With DFT-r2SCAN, we obtain for the Ni-F pair (Ni on Cu's site and F on Cu's site) in Cu (Fm-3m) (108-site supercell, 2.09 Å apart, on lattice sites 2.53 Å apart, sharing 4 host neighbours) a relaxation volume difference ΔΩ_rel (pair minus sum of isolated defects) of 0.5 Å3, a maximum host-atom displacement of 0.07 Å, a net Bader charge of nickel of 0.08 e, a minimum Ni-Cu distance of 2.47 Å, an off-centre shift of nickel relative to its lattice site of 0.03 Å and a net Bader charge of fluorine of -0.74 e.
Calculations on a pair of substitutional tantalum (replacing molybdenum) and interstitial oxygen atoms in Mo (molybdenum) (Im-3m) (cell with 108 lattice sites, defect–defect distance 2.12 Å, 2 bridging host atoms, O 3-fold coordinated to Mo) with DFT-r2SCAN yield a relaxation volume difference ΔΩ_rel (pair minus sum of isolated defects) of 0.0 Å3, a maximum host-atom displacement of 0.37 Å, a net Bader charge of tantalum of 0.78 e, a minimum Ta-Mo distance of 2.77 Å, an off-centre shift of tantalum relative to its lattice site of 0.02 Å and a net Bader charge of oxygen of -1.30 e.
With DFT-r2SCAN, we obtain for the Mn-C pair (Mn on Cu's site and interstitial C) in CuAl2 (I4/mcm) (θ phase structure, 96-site supercell, 3.99 Å apart, sharing 1 host neighbour, C beside 4 Al) a relaxation volume difference ΔΩ_rel (pair minus sum of isolated defects) of -0.5 Å3, a maximum host-atom displacement of 0.24 Å, a net Bader charge of manganese of -1.97 e, a minimum Mn-Cu distance of 2.41 Å, an off-centre shift of manganese relative to its lattice site of 0.03 Å and a net Bader charge of carbon of -2.62 e.
With DFT-r2SCAN, we obtain for the germanium–carbon pair, where germanium replaces silicon and carbon is displaced from the center of a vacant nickel site, in NiSi (nickel monosilicide) (Pnma) (MnP structure, 96-atom host supercell, relaxed distance 4.18 Å, ideal site distance 3.48 Å, no common host neighbors, C with 4 Si and 1 Ni neighbors) a relaxation volume difference ΔΩ_rel (pair minus sum of isolated defects) of 0.0 Å3, a maximum host-atom displacement of 0.60 Å, a net Bader charge of germanium of 0.26 e, a minimum Ge-Ni distance of 2.33 Å, an off-centre shift of germanium relative to its lattice site of 0.07 Å and a net Bader charge of carbon of -2.54 e.
Calculations on the C-C pair (interstitial C) in RuAl (Pm-3m) (CsCl type structure, 108-site supercell, 1.51 Å apart, sharing 3 host neighbours, each C beside 2 Al and 4 Ru) with DFT-r2SCAN yield a relaxation volume difference ΔΩ_rel (pair minus sum of isolated defects) of -2.4 Å3, a maximum host-atom displacement of 0.77 Å, a net Bader charge of carbon of -1.17 e and a minimum C-Al distance of 1.91 Å.
Calculations on the Ti-O pair (Ti on Rh's site and interstitial O) in Rh (Fm-3m) (108-site supercell, 3.19 Å apart, sharing 2 host neighbours, O beside 4 Rh) with DFT-r2SCAN yield a relaxation volume difference ΔΩ_rel (pair minus sum of isolated defects) of -0.1 Å3, a maximum host-atom displacement of 0.27 Å, a net Bader charge of titanium of 1.52 e, a minimum Ti-Rh distance of 2.65 Å, an off-centre shift of titanium relative to its lattice site of 0.04 Å and a net Bader charge of oxygen of -0.86 e.